DFT results

FePtPdNi [Pmmm]
functional: SevenNet-0 (machine-learned potential)
wavenumber of the lowest-lying optical phonon at the Brillouin zone centre (negative if imaginary): 87.90 cm^-1

Co1 Mg1 Te4 [P2₁/c]
functional: SevenNet-0 (machine-learned potential)
atomic volume: 24.8 Å³ per atom

Ni2NH [P-4m2]
functional: PET-OMAD-S (machine-learned potential)
wavenumber of the lowest-lying optical phonon at the Brillouin zone centre (negative if imaginary): 157.3 cm^-1

ordered W₀.₄Mo₀.₆N [P-6m2], -1.6% biaxial strain in the (0001) plane
functional: PET-MAD-S 1.6 (machine-learned potential)
atomic volume: 9.9 Å³ per atom

BaAg2S2 [P-3m1]
functional: DFT-r2SCAN
C33: 96.36 GPa
C44: 13.65 GPa
Poisson's ratio from the Hill-averaged bulk and shear moduli: 0.339
longitudinal acoustic velocity (polycrystalline average): 3.812 km/s
transverse elastic wave velocity in the polycrystal: 1.880 km/s
Debye temperature ΘD from the average sound velocity: 217.0 K

Pt2Co2SiGe3 [Pm]
functional: DFT-PBEsol
heat of formation: -0.51 eV/atom

HfSe2, sheet, +1.6% biaxial strain in its plane
functional: DFT-r2SCAN
wavenumber of the lowest-lying optical phonon at the Brillouin zone centre (negative if imaginary): 102.3 cm^-1

Zn3HgS2Se2 [Cm]
functional: DFT-PBEsol
remark: doubtful: it includes the strain energy of another functional's geometry
heat of formation: -0.57 eV/atom